HISS gives interstitial oxygen near the interface between amorphous SiO2 and the underlying amorphous InGaZnO4 (1.7 Å into the amorphous InGaZnO4 from interface 2, bonded to 1 O at charge +2, bonded to 1 Ga + 1 In + 1 Zn at charge -2) (remark: one site in one model; not converged with the cell's size; the same calculation in HSE06 missed its lab check) an effective correlation energy U (charge +1) of 0.69 eV, an effective correlation energy U (charge 0) of 1.98 eV and an effective correlation energy U (charge -1) of -1.47 eV.
harmonic transition-state theory on RPBE//rev-vdW-DF2 predicts that the reaction CH2NH2* → CH2NH* + H* on Al/Co-terminated CoAl(110) has a log10 of the forward rate constant in s⁻¹ (200 °C) of 4.6, a log10 of the forward rate constant in s⁻¹ (300 °C) of 6.1, a log10 of the forward rate constant in s⁻¹ (400 °C) of 7.2 and a log10 of the backward rate constant in s⁻¹ (300 °C, per site at unit coverages) of -0.7.
r2SCAN gives interstitial F at the coincidence interface of Al-terminated θ-CuAl2(001) with O-terminated α-quartz SiO2(0001) (one solute atom per 1.08 nm², matched at 3:5 surface cells, rotated by 15°, SiO2 strained by 3.5% and -0.4%) (remark: this method missed its lab check; an idealized interface, with no sites tried inside the SiO2; the partner has distorted; the conductor would break within itself first; the fracture surfaces are metastable; the bare oxygen-rich face may have a lower form) a Rice-Wang change in the work of separation per solute atom (negative if embrittling) (solute on the CuAl2 fracture surface) of 0.39 eV and a change in the work of separation per area (solute on the CuAl2 fracture surface) of 0.06 J/m².
CCSD(T) with measured sublimation enthalpies gives the reaction 1/2 [RhCl(PF3)2]2(g) + 1/2 H2(g) → Rh(s) + 2 PF3(g) + HCl(g) a reaction enthalpy at 298 K of 0.93 eV.
rev-vdW-DF2 gives SiI2OC(CH3)(CHC(CH3)(O))(a) fragmentation to acac(a) + SiI2(a) on (011)-oriented PtSi with a terminating layer of Si (axes chosen so that b < a < c) (acac: acetylacetonate) (remark: not checked against measurements) a reaction energy (each species adsorbed separately) of 0.74 eV.
HSE06 on r2SCAN geometries predicts that silver on a zinc site at an I2-type (0001) stacking fault in hexagonal zinc monoxide [P63mc, no. 186] (in the q = -1 charge state) (remark: not checked against measurements) has a segregation energy (on the site nearest the fault plane, negative if bound, from the side of the polar fault on which the guest's energy is lower) of -0.021 eV and a segregation energy (on the lowest site near the fault, negative if bound, from the side of the polar fault on which the guest's energy is lower) of -0.029 eV.
HSE06 on r2SCAN geometries predicts that an O atom (bonded to 3 In at 2.00 to 2.10 Å) in amorphous InGaZnO4 cooled from the melt at 270 K/ps (quenched sample no. 3, free of defects) (remark: such values missed their lab check; a learned potential made the glass) has a quadrupole coupling C_Q of ¹⁷O of 6.40 MHz.
transition-state theory on r2SCAN+rVV10 gives the reaction Si-O + H2 → Si-H + H-O of one molecule with one Si-O bond in porous methylated silica glass (SiCOH) containing two CH3 groups per three Si (modeled by Si27C18O45H54) (attack at the Si of one SiO3C1 unit, 1.63 Å bond taken as typical, leaving O shared by 2 Si with a bridging angle of 133°) (remark: not checked against measurements; the glass is a bond-switching model; no tunnelling or back reaction) a log10 of the prefactor in s⁻¹ (including the zero-point term, 900 °C) of 9.9.
optB88-vdW//r2SCAN+rVV10 predicts that the reaction [C2H5O]* + Mo(NtBu)2(NMe2)2 → NMe2* + [C2H5O]Mo(NtBu)2(NMe2) (Mo(NtBu)2(NMe2)2 = bis(tert-butylimido)bis(dimethylamido)molybdenum) at a full inhibitor layer of ethanol (bound by EtOH → C2H5O* + ½ H2; 6.7 per nm²) on clean TiN(100) (1.78 nm² supercell) (remark: not checked against measurements; from a constrained structure, not a true saddle) has a transition-state energy (relative to the separated reactants) of 4.13 eV and an activation barrier (from the adsorbed state) of 5.00 eV.
r2SCAN+rVV10 predicts that layered hexagonal AlN co-doped with 8.33 cat% Zn and 8.33 cat% Si, held flat (in-plane lattice fixed to that of wurtzite (0001) at +2% biaxial strain, one Al40Zn4Si4N48 special quasirandom structure) has an effective coordination number of N of 3.8 and a mean bond length of N of 1.861 Å.
transition-state theory on rev-vdW-DF2//r2SCAN+rVV10 (no better than guessing on published processes) gives the initial uptake of BCl3 with no inhibitor on Si(100)-(2×1) with Cl-Si-Si-Cl dimers versus OH-terminated amorphous SiO2 (4.1 groups/nm²) (precursor gas at 10 Pa) (remark: this method missed its lab check on sticking probabilities; first steps on ideal surfaces, not a film's selectivity; one patch of a glass that a learned potential made; the limits are for a further step that takes 1 s or no time; the slab has a lower form; this approach missed its lab check on selectivity) a lower limit of log10 of the uptake rate on Cl-terminated Si over that on SiO2 (400 °C) of -27.8, a lower limit of log10 of the uptake rate on Cl-terminated Si over that on SiO2 (500 °C) of -25.8, a lower limit of log10 of the uptake rate on Cl-terminated Si over that on SiO2 (600 °C) of -24.2, a upper limit of log10 of the uptake rate on Cl-terminated Si over that on SiO2 (400 °C) of -22.4, a upper limit of log10 of the uptake rate on Cl-terminated Si over that on SiO2 (500 °C) of -19.5 and a upper limit of log10 of the uptake rate on Cl-terminated Si over that on SiO2 (600 °C) of -17.3.
r2SCAN gives Cu self-diffusion along the Σ7 (111) twist grain boundary in fcc Cu (remark: this method missed its lab check) an activation energy including any defect formation (along [3-2-1]) of 1.42 eV, an activation energy including any defect formation (along [14-5]) of 1.42 eV and an activation energy in the easiest direction minus the bulk's of -0.54 eV.
r2SCAN+rVV10 gives a polar Pca2_1 Hf0.5Zr0.5O2(001) slab between the Ta faces of two TaN(111) electrodes shorted together (4 cation planes thick, ordered alloy, rock-salt TaN strained to fit the film, abrupt single-domain model, polarization counted from cubic fluorite, at the interface that the polarization points away from) (remark: not checked against measurements; an electrode reconstructed) an areal density of contacts from the film's Hf to the electrode's Ta of 12.6 per nm², a shortest length of contacts from the film's Hf to the electrode's Ta of 3.01 Å and a mean length of contacts from the film's Hf to the electrode's Ta of 3.53 Å.
HSE06 on r2SCAN geometries predicts that Se-substituted InGaZnO4 (R3m, 6.25% of the O sublattice, 3.1×10²¹ cm⁻³) (crystal with Ga and Zn in separate layers, periodic array of neutral dopants, site beside 1 Ga and 3 Zn, at the undoped r2SCAN lattice, site symmetry 3m, no spin-orbit coupling) (remark: not checked against measurements; another form is close in energy, and other methods may prefer it; the valence band edge is ill-defined) has a shift on doping of the lowest level into which the valence band edge splits of -1.154 eV, a spectral weight of the lowest level into which the valence band edge splits of 11 %, a shift on doping of the second-lowest level into which the valence band edge splits of -0.346 eV, a spectral weight of the second-lowest level into which the valence band edge splits of 18 %, a shift on doping of the third-lowest level into which the valence band edge splits of 0.982 eV and a spectral weight of the third-lowest level into which the valence band edge splits of 41 %.
transition-state theory on rev-vdW-DF2 on r2SCAN+rVV10 geometries predicts that one H atom interacting with a free-standing 1H-WS2 monolayer containing one V_S on its top face (remark: not checked against measurements; rough, by a factor of ten or more; no tunnelling) has a log10 of the rate of crossing the barrier through the sheet in s⁻¹ (from where it lands from above, 25 °C) of -25.2 and a log10 of the rate of crossing the barrier through the sheet in s⁻¹ (from where it lands from above, 400 °C) of -4.0.
TASK on r2SCAN geometries predicts that SiGe (F-43m) with C on 0.926% of the Ge sites (2.2×10²⁰ cm⁻³) (ordered alloy, periodic array of neutral dopants, at the undoped r2SCAN lattice, no spin-orbit coupling) (remark: not checked against measurements) has a number of free carriers per dopant in the host's bands of 0.00.